First-principles data

HSE gives a neutral zirconium-on-silver antisite (12-fold site) in ZrAg2In (P4mm, tetragonal) (cell size N_atoms = 32) an electronic density of states near the Fermi level (within about 0.4 eV) of 0.502 states/eV per atom. LDA predicts that Ti2WCuAl8 (Amm2, orthorhombic) has an electronic density of states near the Fermi level (within about 0.4 eV) of 0.454 states/eV per atom. HSE predicts that a manganese-for-aluminum substitution (site 1 of 2) in Al4Zr2C5 (R-3m, rhombohedral) (1 out of 12) has an electronic density of states near the Fermi level (within about 0.4 eV) of 0.084 states/eV per atom, a spin polarization near the Fermi level of 28.49 %, a total magnetic moment per cell of 2.175 μB and a highest spin magnetic moment among all atomic sites of 2.223 μB. GGA-PBEsol gives a calcium-for-platinum substitution in PtCoO2 delafossite (14.3% Ca substitution) an electronic density of states near the Fermi level (within about 0.4 eV) of 0.234 states/eV per atom. TASK predicts that a neutral aluminum-on-zirconium antisite in Zr3IrRhNiAl3 (P3, trigonal) (cell size N_atoms = 27) has an electronic density of states near the Fermi level (within about 0.4 eV) of 0.466 states/eV per atom. OFR2 predicts that a neutral silicon-on-nitrogen antisite (site 1 of 2) in Hf4SiN3 (P6_3/mmc, hexagonal) (cell size N_atoms = 64) has an electronic density of states near the Fermi level (within about 0.4 eV) of 0.336 states/eV per atom. vdW-DF2 predicts that Hf3V2Ge3 (P6_3/mcm, hexagonal) has an electronic density of states near the Fermi level (within about 0.4 eV) of 0.634 states/eV per atom. HSE predicts that an oxygen-for-phosphorus substitution (site 1 of 2) in La4P3F (Cmmm, orthorhombic) (1 out of 12) has an electronic density of states near the Fermi level (within about 0.4 eV) of 0.350 states/eV per atom. HSEsol predicts that a neutral missing germanium atom in Fe4CoGe2 (R-3m, rhombohedral) (cell size N_atoms = 28) has an electronic density of states near the Fermi level (within about 0.4 eV) of 0.310 states/eV per atom, a spin polarization near the Fermi level of -27.33 % and a highest spin magnetic moment among all atomic sites of 3.149 μB. MS-PBEl predicts that Ba2Ag4Bi3Sb (P-4m2, tetragonal) has an electronic density of states near the Fermi level (within about 0.4 eV) of 0.365 states/eV per atom. optB88-vdW predicts that a neutral Si vacancy (site 8 of 8) in SnGe5Si8 (R3m) (42-atom cell) (remark: doubtful: a label or description may not fit the structure that was computed) has an electronic density of states near the Fermi level (within about 0.4 eV) of 0.147 states/eV per atom. rMS-RPBEl gives a platinum-for-vanadium substitution in VCo3 (Pm-3m, cubic) (1 out of 8) an electronic density of states near the Fermi level (within about 0.4 eV) of 0.995 states/eV per atom.